Computed values

Formula; Case; Method; Remark; Result
clean strained Si(001)-(2×1), ε∥ = +1.5%; reaction AsH3(g) → AsH2* + H* (dissociative adsorption) at the two atoms of one dimer (bare Si and bare Si), 2.44 nm² surface cell; RPBE//r2SCAN+rVV10; r2SCAN+rVV10 missed its lab check on barriers; "activation barrier (from the adsorbed state) 0.50 eV; transition-state energy (relative to the separated reactants) 0.05 eV; reverse barrier 1.98 eV"
a-SiO2 with 4.1 surface OH sites per nm²; "etch step (*O)Si(OH)3 + H2O(g) → *OH + Si(OH)4(g) (H2O breaking the last Si-O back bond; once the site has reacted with 2 H2O), scission of the 1.63 Å bond at the Si with starting Si-O bonds of 1.61, 1.61, 1.63 and 1.65 Å, in-plane cell area 1.45 nm²"; rev-vdW-DF2//r2SCAN+rVV10; "r2SCAN+rVV10 missed its lab check on barriers; one patch of a glass that a learned potential made; one site of one small amorphous model; the surface is metastable, as it has a lower form"; "activation barrier (from the adsorbed state) 1.56 eV; transition-state energy (relative to the separated reactants) 0.87 eV; reverse barrier (from the adsorbed products) 1.34 eV"
clean (110) facet of Mo; "reaction CHO2* → H* + CO2 at a full inhibitor layer of HCOOH (bound by HCOOH → CHO2* + ½ H2; 7.2 per nm²), 1.54 nm² supercell"; rev-vdW-DF2//r2SCAN+rVV10; "r2SCAN+rVV10 missed its lab check on layers' densities and losses; a higher saddle may lie on the way"; activation barrier 1.48 eV
H-terminated Ge(100)-(2×1) with one H per dimer atom; reaction Ge-H* + InMe3 → Ge-InMe2* + CH4 (ligand exchange on a hydrogen-ended surface), 1.28 nm² surface cell; r2SCAN+rVV10; not checked against measurements; "activation barrier (from the adsorbed state) 0.84 eV; transition-state energy (relative to the separated reactants) 0.27 eV; reverse barrier (from the adsorbed products) 1.93 eV; overall barrier (largest rise from any state to a later one, desorption included) 0.84 eV"
fluorinated monoclinic ZrO2(-111), with 18.0 F per nm²; etch step HBr(g) → Br (on 1 Zr) + H (on 1 O) (HBr splitting its H-Br bond, starting over Zr and O), 1.33 nm² cell; RPBE//r2SCAN+rVV10; "not checked against measurements; a lower path may exist; a surface atom is also pulled from its site; the surface is metastable, as it has a lower form"; "activation barrier (from the adsorbed state) 1.26 eV; transition-state energy (relative to the separated reactants) 1.51 eV; reverse barrier 0.78 eV; overall barrier (largest rise from any state to a later one) 1.51 eV"
(0001)-oriented β-Si3N4 with a mixed surface termination of F (6.0 per nm²) and NH (6.0 per nm²); ligand transfer F* + Si(CH3)4 → CH3* + SiF(CH3)3, which hands CH3 to a top Si atom (originally bonded to 3 N and 1 F), 1.50 nm² surface cell; rev-vdW-DF2//r2SCAN+rVV10; "r2SCAN+rVV10 missed its lab check on barriers; a lower path may exist"; "activation barrier (from the adsorbed state) 3.32 eV; transition-state energy (relative to the separated reactants) 3.01 eV; reverse barrier (from the adsorbed products) 3.45 eV; overall barrier (largest rise from any state to a later one, desorption included) 3.32 eV"
LaF3 (0001); ligand transfer F* + AlCl(CH3)2 → Cl* + AlF(CH3)2, which hands Cl to a top La atom (originally bonded to 9 F), 1.33 nm² surface cell; RPBE//r2SCAN+rVV10; "r2SCAN+rVV10 missed its lab check on barriers; a higher saddle may lie on the way; a lower path may exist; the saddle may be that of another motion"; "activation barrier (from the adsorbed state) 0.45 eV; transition-state energy (relative to the separated reactants) -0.20 eV; reverse barrier (from the adsorbed products) 0.85 eV; overall barrier (largest rise from any state to a later one, desorption included) 0.90 eV"
otherwise clean Si(001)-2×1, with its top three layers of Ge; reaction H* + H* → H2(g) (recombinative desorption) at neighbouring atoms of two dimers in one row (Ge-H and Ge-H), 2.36 nm² surface cell; rev-vdW-DF2//r2SCAN+rVV10; "r2SCAN+rVV10 missed its lab check on barriers; a state with two lone dangling bonds may have a lower, spin-polarized form"; "activation barrier 1.16 eV; reverse barrier (from the adsorbed products) 0.42 eV"